Simulation summary

Cs2Mg2CdS4 [Ibam, #72] by r2SCAN+rVV10 => theoretical density 3.65 g/cm3, decomposition energy ΔEd (compound minus competing phases) 0 meV/atom, atomisation energy per atom 3.54 eV atom⁻¹
AgScZrTiTe6 [P312, #149] by r²SCAN => volume 29.1 Å³ per atom
LiSbS2 [Pnma, #62] by r²SCAN => volume 22.4 Å³ per atom
Sr2PtAuC8 [P-6m2] by r²SCAN => magnetization M 0.00 μB/atom
NiHf8C4S8 [P3m1, #156] by GGA-PBEsol => volume 16.9 Å³ per atom
Li2Ga2TiGeO8 [R3, #146], hydrogen interstitial (H_i) by the study of a defect in HSE06 (with r2SCAN's lattice and size correction) => HSE06 donor ionization energy 1.07 eV, HSE06 defect acceptor level above the VBM 4.60 eV, HSE06 ionization energy of the deepest defect level, measured from the nearer band edge 1.07 eV, HSE06 formation energy of H_i⁺ at the VBM (H2 gas reference) -2.53 eV
PbCd7Be8Te16 [P-4, #81], hydrogen interstitial (H_i) by the study of a defect (r2SCAN+rVV10, against HSE06's band edges) => defect formation energy at mid-gap under the most favorable growth conditions 0.67 eV
RbMgAlP2 [P2/c, #13] by HSE => calculated smallest direct band-gap energy Eg,dir 2.29 eV, calculated band gap with SOC 2.29 eV